4H-silicon carbide (space group P63mc, hexagonal), Al_C defect, 4H structure, h site of the C sublattice, defect charge -1, 1 × 10^20 defects per cm³, scattering by free carriers omitted
functional: r2SCAN + T-matrix and Boltzmann transport
remark: this method missed its lab check on dopants that give free carriers
mean rate of pure mass-difference scattering of phonons by defects at 2 THz: 0.021 ns⁻¹
mean rate of pure mass-difference scattering of phonons by defects at 3 THz: 0.11 ns⁻¹
mean rate of pure mass-difference scattering of phonons by defects at 4 THz: 0.38 ns⁻¹
mean rate of pure mass-difference scattering of phonons by defects at 6 THz: 2.5 ns⁻¹
mean rate of pure mass-difference scattering of phonons by defects at 8 THz: 15 ns⁻¹
mean rate of pure mass-difference scattering of phonons by defects at 12 THz: 11 ns⁻¹